{"compound": "Hf₅Sc₃P₈", "space_group": "R3̄m", "method": "GGA-PBEsol", "E_f [eV per atom]": -1.4}